rhombohedral TaLiO3 (R3c), LiNbO3 structure, sheared on the (0001) plane in the [-1100] direction, all other stresses zero; GGA-PBEsol (remark: not checked against measurements; the functionals may not fail in the same way; in r2SCAN an instability sets in before the peak); critical engineering shear strain at the stress peak 21 %
hexagonal SiC (P6_3mc), 4H, relaxed (pure) shear in the (10-10)[0001] system; GGA-PBEsol (remark: not checked against measurements); critical engineering shear strain at the stress peak 27.1 %
hexagonal GaN (P6_3mc), WZ, (10-11)[-12-10] shear loading, other σij = 0; GGA-PBEsol (remark: not checked against measurements); critical engineering shear strain at the stress peak 31.5 %
cubic Mo (Im-3m), sheared along [1-11] on (110), cell otherwise free to relax; GGA-PBEsol (remark: not checked against measurements); critical engineering shear strain at the stress peak 19.1 %
cubic Ge (Fd-3m), sheared along [1-10] on (110), cell otherwise free to relax; GGA-PBEsol (remark: not checked against measurements); critical engineering shear strain at the stress peak 28 %